DFT results

calcium thiosilicate (Pnma); r2SCAN meta-GGA; shear elastic modulus 21 GPa; Young modulus 54 GPa
Al2SeO6 (P42/mnm); r2SCAN meta-GGA; shear elastic modulus 157 GPa; Young modulus 384 GPa
PdSm2O4 (I4/mmm); r2SCAN meta-GGA; shear elastic modulus 58 GPa; Young modulus 155 GPa
Fe31Pd32Cu (I4/mmm); r2SCAN meta-GGA; shear elastic modulus 72 GPa; Young modulus 190 GPa
Sn2Ni2NbSc (R3m); r2SCAN meta-GGA; shear elastic modulus 78 GPa; Young modulus 194 GPa
calcium fluoride (Fm-3m); r2SCAN meta-GGA; shear elastic modulus 44 GPa; Young modulus 114 GPa; vs experimental value: shear modulus = 42.7 GPa (polycrystal, 298 K, Hill average computed from single-crystal elastic constants), Young's modulus = 111 GPa (polycrystal)
CsYS4 (P4/nbm); r2SCAN+rVV10; shear elastic modulus 26 GPa; Young modulus 66 GPa
TlInS2-II (R-3m); r2SCAN+rVV10; shear elastic modulus 27 GPa; Young modulus 70 GPa
Mn3Ni2O8 (R-3m); r2SCAN+U; shear elastic modulus 72 GPa; Young modulus 180 GPa
Lu3SeS2 (P-3m1); r2SCAN+rVV10; shear elastic modulus 46 GPa; Young modulus 120 GPa
SnInPd4Mn2 (R-3m); r2SCAN meta-GGA; shear elastic modulus 37 GPa; Young modulus 101 GPa
Bi3Hf4Te (P-6m2); r2SCAN+rVV10; shear elastic modulus 35 GPa; Young modulus 94 GPa
Y4Ba3O9 (R32); r2SCAN+rVV10; shear elastic modulus 51 GPa; Young modulus 133 GPa
MnZn7Cd24O32 (Cm); r2SCAN meta-GGA; shear elastic modulus 20 GPa; Young modulus 56 GPa
W11Mo5 (Pm); r2SCAN meta-GGA; shear elastic modulus 152 GPa; Young modulus 391 GPa
GaPtSc (Pnma); r2SCAN meta-GGA; shear elastic modulus 38 GPa; Young modulus 103 GPa